* the reaction CHCC* → CH* + C2* on Al/Ir-terminated IrAl(110): r2SCAN+rVV10//rev-vdW-DF2 (remark: the same calculation in rev-vdW-DF2 missed its lab check) activation barrier from the adsorbed reactant 0.77 eV
* gaseous Sn(O)Me, name: methyloxotin: ωB97M-V//ωB97X-D3(BJ) (remark: not checked against measurements; spin-contaminated) vertical ionization energy 8.87 eV
* gas-phase dissociative electron attachment e⁻ + Zn(MeCp) → Zn + MeCp⁻: B2GP-PLYP-D3(BJ)//ωB97X-D3(BJ) (remark: not checked against measurements) thermochemical threshold energy at 0 K -1.03 eV
* bare Cu(100), ordered monolayer of the carboxylic acid C19H38O2 (R-COOH → RCOO* + ½ H2, R = octadecyl), 4.51 molecules per nm², 2 per cell: optB88-vdW on rev-vdW-DF2 geometries (remark: not checked against measurements) reaction energy per molecule (from the uncoated surface and the gas, negative if favourable) -3.14 eV
* gas-phase ligand exchange Ti(N(CH3)2)3Cp + AlH3 → TiH(N(CH3)2)2Cp + AlH2(N(CH3)2): transition-state theory with Eckart tunneling on ωB97M-V//ωB97X-D3(BJ) (remark: not checked against measurements; in ωB97M-V at 300 °C it's limited by collisions, so only an upper bound; part of the path wasn't followed, so the barrier may be higher; overstated, as the saddle lies below the reactants) log10 of the reaction probability per collision (100 °C, high-pressure limit) 0.0, log10 of the reaction probability per collision (200 °C, high-pressure limit) 0.0, log10 of the reaction probability per collision (300 °C, high-pressure limit) 0.0, log10 of the reaction probability per collision (400 °C, high-pressure limit) 0.0
* the aqueous cleavage of the B-O bond of B(OH)2-OPO(OH)2 (a cluster model of borophosphosilicate glass) by HF with H3O⁺, 3 further explicit waters, etchant at 1 mol/L, its parts already together, associative path: PBE0-D3(BJ)/SMD//B3LYP-D4 (remark: this method missed its lab check; the change with temperature is unreliable) log10 of the Eyring rate per bond in s⁻¹ (80 °C, 1 mol/L of preassociated etchant) 6.3
* substitutional Ru on the Mo site in freestanding 2H-MoTe2 monolayer: HSE06 hybrid DFT (remark: such sites, shapes and spins missed their lab check) net spin moment (charge +2) 0.0 μB, distance from the Ru atom to its nearest neighbour, Te (charge +2) 2.66 Å, Bader charge of the Ru atom (charge +2) -0.22 e, net spin moment (charge +1) 1 μB, distance from the Ru atom to its nearest neighbour, Te (charge +1) 2.59 Å, Bader charge of the Ru atom (charge +1) -0.19 e
* gaseous GeBr2I, name: dibromoiodogermyl radical: ωB97M-V without VV10//ωB97X-D3(BJ) (remark: not checked against measurements) mean static electronic polarizability 17.3 Å³
* clean CoSi2(111) whose top three atomic planes are Si, Co and Si, in that order, reaction Hf(NMe2)4 → Hf(NMe2)3* + NMe2* (Hf(NMe2)4 = tetrakis(dimethylamido)hafnium), surface cell area 1.10 nm², p = 10 Pa: transition-state theory on r2SCAN+rVV10 (remark: this method missed its lab check on sticking probabilities; crowded by its periodic images; the product can fall back, so it assumes a further step that takes 1 s) log10 of the net rate per site in s⁻¹, ignoring competing reactions (150 °C) -2.5, log10 of the net rate per site in s⁻¹, ignoring competing reactions (250 °C) -2.0, log10 of the net rate per site in s⁻¹, ignoring competing reactions (350 °C) -1.7, log10 of the net rate per site in s⁻¹, ignoring competing reactions (450 °C) -1.5
* monoclinic ZrO2(-111) hydroxylated to 4.5 bridged OH groups/nm², surface Zr atom (bonded to 6 O, and to N of the adsorbate; 1.8 Å below the adsorbate-free surface's top heavy atom; one of 2 alike) beside reacted benzotriazole (split into C6H4N3 (on Zr) and H (on O)), 0.75 nm⁻² coverage: HSE06 ΔSCF on r2SCAN+rVV10 geometries (remark: its lab check passed, but had no case like this; its calibration, in a metal, may not carry over; other products may be lower; less sure for a transition metal in a compound) core-level Zr 3d5/2 binding energy (from the vacuum level of the adsorbate-free surface, calibrated to one measured line) 186.15 eV
* palladium silicide in P-62m, #189, substrate-free layer, 1.12 nm thick, parallel to the (10-10) plane, 14 atomic planes, Pd termination top and bottom, bulk-truncated d12(Pd–Si) = 0.34 Å, 300 K, I ∥ [0001]: PBEsol + non-self-consistent spin-orbit coupling on rescaled r2SCAN geometries (remark: not checked against measurements) ballistic conductance per width (Fermi level shifted by -0.2 eV) 5.45 G₀/nm, ballistic conductance per width (Fermi level shifted by -0.1 eV) 4.43 G₀/nm, ballistic conductance per width (Fermi level shifted by +0.1 eV) 5.62 G₀/nm, ballistic conductance per width (Fermi level shifted by +0.2 eV) 5.60 G₀/nm
* Cu diffusion along the Σ5 (210)[001] symmetric tilt grain boundary in fcc Al: r2SCAN meta-GGA (remark: this method missed its lab check) activation energy including any defect formation (along [001]) 0.88 eV, activation energy including any defect formation (along [1-20]) 1.19 eV, activation energy in the easiest direction minus the bulk's -0.50 eV, activation energy in the easiest direction minus the bulk's, plus the segregation energy -1.07 eV
* the gas-phase reaction La(OiPr)3 → LaH(OiPr)2 + Me2CO: PBE0-D3(BJ) (remark: not checked against measurements) reaction enthalpy at 298 K 233.7 kJ/mol, reaction entropy at 298 K and 1 bar 177 J/(mol K)
* isolated neutral Ba–Os diatomic system, lowest electronic state found, classical scattering, repulsive part of the potential, vs. center-of-mass energy: scalar-relativistic r2SCAN (remark: not checked against measurements) momentum-transfer cross section (at 100 eV) 5.52 Å², momentum-transfer cross section (at 300 eV) 3.76 Å², momentum-transfer cross section (at 1000 eV) 2.22 Å², momentum-transfer cross section (at 3000 eV) 1.25 Å²
* gaseous GeH2(NHMe2), name: (dimethylamine)dihydridogermanium: CCSD(T)//ωB97X-D3(BJ) (remark: not checked against measurements) vertical ionization energy 7.76 eV, adiabatic ionization energy 7.09 eV, adiabatic electron affinity (the anion is in loosely held pieces) 0.18 eV, anion vertical detachment energy (the anion is in loosely held pieces) 1.36 eV
* HNEt2 adsorbed on bare C54-TiSi2(001), molecular adsorbate, areal density 0.64 nm⁻²: r2SCAN+rVV10 (remark: not checked against measurements; the thin slab distorts; the surface is metastable, as it has a lower form) adsorption energy (negative if bound) -1.43 eV